Within ωB97X-D3(BJ), the transition state for conversion of Sn(OH)$_{3}$Cl and H$_{2}$O into Sn(OH)$_{4}$ and HCl by homogeneous vapor-phase protonolysis (singlet path) is found to have a length of the Sn-Cl bond being cleaved of 3.07 Å, a Mayer bond order of the scissile tin–chlorine bond of 0.27, a length of the H-O bond being cleaved of 1.30 Å, a Mayer bond order of the scissile hydrogen–oxygen bond of 0.32, a bond-forming Sn···O distance of 2.03 Å and a Mayer's bond order for the nascent tin-oxygen bond of 0.70.